Computed values

| compound | space group | theory | CBM effective mass [m0] |
|---|---|---|---|
| AlCdGeN3 | P21 | LMBJ | 0.28 |
| ZnCu2SiSe2Te2 | C2 | HSE06 | 0.13 |
| Ba3In2As4 | C2/m | r2SCAN | 0.30 |
| InFrTe2 | P63/mmc | r2SCAN | 0.31 |
| Y2Au2S3O | Pm | PBEsol | 0.47 |
| SnSi2Ge3N8 | Pm | AM05 | 0.33 |
| ordered AlP0.75As0.25 | Amm2 | PBEsol | 0.30 |
| Ba3S2Se | P-3m1 | PBEsol | 0.41 |